Simulation summary

DFT-HSE06 run on HoPrS3 (space group Cmcm) (remark: 4f levels left out) finished: calculated band gap = 1.5 eV
DFT-HSE06 run on VNpCa2O6 (space group P21/c) finished: calculated band gap = 1.9 eV
DFT-HSE06 run on Li4ZnCl6 (space group Cc) finished: calculated band gap = 6.5 eV
DFT-HSE06 run on Tc2AcNaO8 (space group I-4) finished: calculated band gap = 1.5 eV
DFT-HSE06 run on pyrochlore In2Pt2O7 finished: calculated band gap = 3.8 eV
DFT-HSE06 run on ZnY6Se3S2 (space group C2/m) finished: calculated band gap = 0.0 eV
DFT-HSE06 run on Ti2ZnSrO6 (space group C2/c) finished: calculated band gap = 5.0 eV
DFT-HSE06 run on Sc2FeSn2 (space group C2/m) finished: calculated band gap = 0.0 eV
DFT-HSE06 run on C6H10Cl4N2Pt (space group P21/c) finished: calculated band gap = 3.5 eV
DFT-HSE06 run on CdHgF2 (space group R-3m) finished: calculated band gap = 0.0 eV
r2SCAN+rVV10 run on PbEu3N (space group Pm-3m) finished: calculated band gap = 0.0 eV
DFT-HSE06 run on NpCsSe3 (space group Pm-3m) finished: calculated band gap = 0.0 eV
DFT-HSE06 run on ZnHgMgF6 (space group P-31c) finished: calculated band gap = 4.5 eV
DFT-HSE06 run on Pm2TeS2 (space group P-3m1) (remark: 4f levels left out) finished: calculated band gap = 2.4 eV
DFT-r2SCAN run on CuPd8Si2 (space group C2/m) finished: calculated band gap = 0.0 eV
DFT-r2SCAN run on Al4IrRh (space group C2/m) finished: calculated band gap = 0.0 eV
DFT-r2SCAN run on InAg3 (space group Pmmn) finished: calculated band gap = 0.0 eV
DFT-r2SCAN run on Ga4Rh2La3 (space group C2/m) finished: calculated band gap = 0.0 eV
DFT-r2SCAN run on VAgCaO4 (space group P21/m) finished: calculated band gap = 3.1 eV
DFT-HSE06 run on C10H11ClCuN4O (space group P-1) finished: calculated band gap = 3.4 eV
DFT-HSE06 run on Li6GeI8 (space group Fm-3m) finished: calculated band gap = 3.3 eV
DFT-HSE06 run on SnS2 (space group P63/mmc) finished: calculated band gap = 2.2 eV [expt.: SnS2 (P-3m1): band gap = 2.2 eV (298 K, direct)]
DFT-r2SCAN run on SnPd2P (space group Pnma) finished: calculated band gap = 0.0 eV
DFT-HSE06 run on Na2BaPa2O7 (space group I4/mmm) finished: calculated band gap = 5.1 eV
DFT-HSE06 run on FeNaF6 (space group P42nm) finished: calculated band gap = 4.0 eV
DFT-r2SCAN run on CoThAs (space group P-3m1) finished: calculated band gap = 0.0 eV
r2SCAN+rVV10 run on RbK5Cl6 (space group C2/m) finished: calculated band gap = 5.8 eV
DFT-HSE06 run on RhInI6 (space group C2) finished: calculated band gap = 2.1 eV
r2SCAN+rVV10 run on SiTeSe (space group C2/m) finished: calculated band gap = 0.0 eV
DFT-HSE06 run on CsBaMnS4 (space group P21/m) finished: calculated band gap = 1.3 eV
DFT-HSE06 run on CuGa2AsSe2 (space group I-4m2) finished: calculated band gap = 0.9 eV
DFT-HSE06 run on NbRbOBr4 (space group C2) finished: calculated band gap = 2.9 eV